Simulation summary

Q: What does DFT (r2SCAN) give for BeSb2 [P41212]?
A: The volume per atom is 26.7 Å^3/atom.

Task: estimate the r2SCAN+rVV10 result for hexagonal Hf2VB6 [P6/mmm, no. 191].
Answer: volume per atom 9.1 Å^3/atom

Task: estimate the r2SCAN+rVV10 result for cubic In4Ge4O13F [F-43m, no. 216].
Answer: volume per atom 10.7 Å^3/atom

Q: What does r2SCAN+U give for monoclinic Ca3Fe7Si6O24 [C2, no. 5]?
A: The volume per atom is 10.6 Å^3/atom.